Compound	Symmetry	Case	Theory	Remark	Result
melt-quenched amorphous InGaZnO4 (quench rate 270 K/ps)	-	Zn atom (bonded to 4 O at 1.93 to 2.06 Å), defect-free, quenched sample 6	HSE06 on r2SCAN geometries	such values missed their lab check; a learned potential made the glass	C_Q(⁶⁷Zn) 39.6 MHz
perovskite polymorph of SrTiO3	-	(001) film clamped to the lattice of CaRuO3, space group I4cm	r2SCAN+rVV10	not checked against measurements	strain energy referenced to the fully relaxed, stress-free cell 43.6 meV per formula unit; average biaxial stress (+ tensile, − compressive) -6.2 GPa; applied biaxial strain (positive for tension) -2.08 %
bare W(110)	-	full inhibitor layer of dichlorodimethylsilane (bound by SiMe2Cl2 → SiC2H6* + 2 Cl*), 1.48 nm² cell, 2.0 molecules per nm²	rev-vdW-DF2//r2SCAN+rVV10	r2SCAN+rVV10 missed its lab check on layers' densities and losses; its electronic state is in doubt	mean reaction energy per molecule -3.09 eV; reaction energy for reinstating the most weakly bound molecule in the layer -2.94 eV
reaction MoF3Cl2(g) + e⁻ → MoF3Cl⁺(g) + Cl⁻(g) + e⁻	-	-	PBE0-D3(BJ)//ωB97X-D3(BJ)	not checked against measurements	0 K thermochemical threshold energy 8.22 eV
amorphous Hf0.5Zr0.5O2 on amorphous SiO2	-	Hf atom (bonded to 6 O at 2.01 to 2.40 Å; 5.9 Å into the amorphous Hf0.5Zr0.5O2 from the interface) in a stack	PBEsol ΔSCF on HSE06 geometries	atoms' shifts narrowly missed their lab check; one small model of the interface; the frozen core made Hf's shifts 21% too large in test molecules	ΔBE(Hf 4f) vs. the amorphous Hf0.5Zr0.5O2 interior mean -0.21 eV; Hf 4f binding-energy shift in the initial-state approximation, referenced to the mean line inside the amorphous Hf0.5Zr0.5O2 layer -0.21 eV; final-state term of ΔE_B(Hf 4f) relative to the mean line inside the a-Hf0.5Zr0.5O2 0.00 eV
electron-impact cracking of AsO2Cl gas to AsOCl⁺ + O + 2e⁻	-	-	CCSD(T)//ωB97X-D3(BJ)	not checked against measurements	0 K thermochemical threshold energy 13.76 eV
bare Ru(0001)	-	tetrakis(tert-butoxo)hafnium adsorbed on a full inhibitor layer of butanethiol (bound by BuSH → C4H9S* + ½ H2; 5.7 per nm²), 1.57 nm² cell	r2SCAN+rVV10	-	min. d(H···H) between adsorbate and inhibitor 2.32 Å; height of the precursor Hf atom above the topmost heavy atom of the undisturbed layer 3.8 Å; Q_Bader(adsorbate) 0.02 e
aqueous cleavage of the Ta-N bond of TaO(OH)2-NHTaO(OH)2 (a cluster model of the oxidised surface of a nitride of Ta) by HO2⁻ (keeping its O-O bond)	-	3 further explicit waters, etchant at 1 mol/L, a path on which the metal first binds the new group	r2SCAN-D4/SMD//B3LYP-D4	this method missed its lab check; includes the metal's uptake of water; the metal may hold too few waters; forms with a further bridge, which can be much lower, were left out	Gibbs free energy of the reactant complex relative to the separated reactants at 25 °C -154.4 kJ/mol; ΔG at 25 °C from the separated reactants to the first transition state (Ta–O bond formation with hydrogen transfer) -99.5 kJ/mol; G_rel of the intermediate after coordination of a new non-water ligand to the metal and before bond cleavage (25 °C, reference: separated reactants) -172.5 kJ/mol; ΔG of TS2 vs. separated reactants (Ta–N cleavage, 25 °C) -124.1 kJ/mol; ΔG of the product complex vs. separated reactants (25 °C) -180.2 kJ/mol
isolated Ru adatom on Mo(110) whose top layer contains In at a fraction of 1/4	-	-	transition-state theory on r2SCAN+rVV10	not checked against measurements; the added element's arrangement is assumed	per-path rate constant for hopping in the lowest-barrier direction at 25 °C 8.4e-15 s⁻¹; per-path rate constant for hopping in the lowest-barrier direction at 100 °C 1.6e-09 s⁻¹; per-path rate constant for hopping in the lowest-barrier direction at 250 °C 0.0017 s⁻¹; per-path rate constant for hopping in the lowest-barrier direction at 400 °C 3.8 s⁻¹
low-density amorphous SiO2	-	one Xe atom, at one cell's bottleneck, in a ring of 9 Si and 9 O atoms, centred 2.69 Å from the nearest atom of the undisturbed glass, closest contact Xe to O 3.06 Å	r2SCAN+rVV10	the glass is a bond-switching model; the top is approximate, as no saddle converged	diffusion jump length λ 6.0 Å; maximum net host-atom displacement Δr_max for the jump 0.2 Å; barrier height of that single hop above the higher of its two minima, at coarser numerical settings 0.22 eV; energy barrier for that single jump from its lower-energy side at coarser settings 0.57 eV
bare C54-TiSi2(001)	-	surface Si atom (bonded to 4 Ti and Si, and to Ru of the adsorbate; 0.1 Å above the adsorbate-free surface's top heavy atom) beside intact adsorbed RuCp2, coverage 0.64 per nm²	r2SCAN+rVV10	the thin slab distorts; the surface is metastable, as it has a lower form; partly dissociated, with a bond stretched by over 18%	min. Si-Ti bond distance 2.57 Å; longest Si-Ti bond distance 2.88 Å; Si-Si bond distance 2.60 Å; Si(surface)-Ru(adsorbate) bond distance 2.34 Å
a 5-atom W cluster on bare α-MoO3(010)	-	lowest form found, unreacted with the surface	r2SCAN+rVV10	this method missed its lab check; an atom lies within the surface; may include a change of the surface itself; a much lower form may have been missed; a larger cell may hold a lower, longer shape; rests on an intact structure that is metastable against reacting with the surface	adatom detachment energy (one atom, final state an isolated adatom) -0.77 eV
3-layer stack of H-MoTe2 in AbA BcB AbA stacking	-	sites lettered from the bottom, anions in capitals, doped by two symmetric gates, carriers at 300 K, atoms held fixed	DFT (LDA)	not checked against measurements	share of the conduction electrons in layer 1 from the bottom at n_2D = 1×10¹³ cm⁻² 0.31; share of the conduction electrons in layer 2 from the bottom at n_2D = 1×10¹³ cm⁻² 0.38; share of the conduction electrons in layer 3 from the bottom at n_2D = 1×10¹³ cm⁻² 0.31; share of the conduction electrons in layer 1 from the bottom at n_2D = 3×10¹³ cm⁻² 0.32; share of the conduction electrons in layer 2 from the bottom at n_2D = 3×10¹³ cm⁻² 0.35; share of the conduction electrons in layer 3 from the bottom at n_2D = 3×10¹³ cm⁻² 0.32
the gas-phase dissociative electron attachment e⁻ + InFCl2 → InCl2⁻ + F	-	-	B2GP-PLYP-D3(BJ)//ωB97X-D3(BJ)	not checked against measurements	0 K thermochemical threshold energy 1.06 eV
superlattice of alternating rutile TiO2 and GeO2 layers in the (110) orientation	-	1 and 3 cation planes in turn, stress-free, space group Pmm2, the ideal rutile cell's axes a ≤ b	DFT-PBEsol	the same calculation in r2SCAN+rVV10 missed its lab check; functionals disagree on whether it's polar; the cell is polar, so this may be a frozen ferroelectric's response; undoped rutile TiO2 comes out much too soft	soft-mode wavenumber along a 260 cm^-1; soft-mode frequency (E ∥ b) 260 cm^-1; soft-mode frequency along the c axis 86 cm^-1; fraction of the a-axis ionic permittivity due to the soft mode 0.31; soft-mode share of the b-axis lattice permittivity 0.31; fraction of the c-axis ionic permittivity due to the soft mode 0.53
BaPd2P2	P4/mmm	r2SCAN structure	PBEsol + Boltzmann transport with a constant relaxation time	the same calculation in r2SCAN missed its lab check on Hall coefficients for a constant mean free path; so anisotropic that a polycrystal's value can lie far from the mean	low-field Hall coefficient R_0 for H ∥ a at T = 295 K 3.64 ×10⁻¹⁰ m³/C; ordinary weak-field Hall coefficient at 295 K with the field along the c axis (negative for electron-like carriers) -1.88 ×10⁻¹⁰ m³/C; direction-averaged ordinary low-field Hall coefficient R_H at 295 K (negative for electrons) 1.80 ×10⁻¹⁰ m³/C